DFT results

Crystal; Symmetry; Functional; Computed band gap [eV]
cubic PbTiO3; Pm-3m; HSEsol; 2.71